## LiMgN2 (space group P6_3/mmc, No. 194)
r2SCAN meta-GGA results
formation energy from the elements: -0.42 eV per atom

## CoRhSi2Sr (space group P4/nmm, No. 129), NM calculation
r2SCAN meta-GGA results
formation energy from the elements: -0.70 eV per atom

## C2Li2Pd (space group P-3m1, No. 164)
r2SCAN meta-GGA results
formation energy from the elements: -0.13 eV per atom

## SrYbCuS3 (space group Cmcm)
r2SCAN meta-GGA results
formation energy from the elements: -1.82 eV per atom

## sodium oxide (Na2O) (space group P4/nmm, No. 129), NM calculation
r2SCAN meta-GGA results
formation energy from the elements: -1.25 eV per atom
experiment: Na2O (α, cubic): formation enthalpy -418 kJ/mol (298 K)

## Cl3CrK (space group Cc, No. 9)
r2SCAN+U results
formation energy from the elements: -1.72 eV per atom
experiment: Cl3CrK (phase not stated): formation enthalpy -203.7 kcal/mol

## Mo3S3Tl (space group P6_3/m, No. 176)
r2SCAN meta-GGA results
formation energy from the elements: -0.68 eV per atom

## B3I4S3Se2 (space group Pm, No. 6), NM calculation
r2SCAN+rVV10 results
formation energy from the elements: -0.23 eV per atom

## bismuth dioxide (BiO2) (space group C2/c, No. 15)
vdW-DF-cx results
formation energy from the elements: -1.09 eV per atom

## CoF8Ti (space group Imm2, No. 44)
r2SCAN+U results
formation energy from the elements: -2.60 eV per atom

## NaO6RbV2 (space group C2/c, No. 15)
r2SCAN meta-GGA results
formation energy from the elements: -2.53 eV per atom

## ErO4VYb (space group P-42_1m, No. 113)
r2SCAN+U results
formation energy from the elements: -3.28 eV per atom

## B2Be3Ga2S9 (space group P1, No. 1)
r2SCAN meta-GGA results
formation energy from the elements: -0.84 eV per atom

## InScSe4Tl2 (space group I-42m, No. 121)
r2SCAN+rVV10 results
formation energy from the elements: -0.97 eV per atom

## RaSi2O3S2 (space group Cmc21)
r2SCAN+rVV10 results
formation energy from the elements: -2.42 eV per atom

## HfS2Ti (space group P-6m2, No. 187)
r2SCAN meta-GGA results
formation energy from the elements: -1.67 eV per atom

## SbSeU (space group P4/nmm, No. 129)
DFT (PBE) results
formation energy from the elements: -0.81 eV per atom

## CoRuSi2 (space group P2_1, No. 4)
r2SCAN meta-GGA results
formation energy from the elements: -0.56 eV per atom

## PtO2 (space group R-3m)
r2SCAN meta-GGA results
formation energy from the elements: -0.57 eV per atom
experiment: PtO2 (phase not stated): formation enthalpy -133.3 kJ/mol

## O4Rb2SiZn (space group I-4, No. 82)
r2SCANh results
formation energy from the elements: -2.33 eV per atom

## BBeF5 (space group P2_12_12_1, No. 19)
r2SCAN meta-GGA results
formation energy from the elements: -3.21 eV per atom

## Fe4ScTi (space group P6_3mc, No. 186)
r2SCAN meta-GGA results
formation energy from the elements: -0.20 eV per atom

## BaF6Pb2 (space group P-62m, No. 189)
PBE0 results
formation energy from the elements: -2.92 eV per atom

## B7C2N7 (space group Fmm2, No. 42)
DFT (PBE) results
formation energy from the elements: -0.97 eV per atom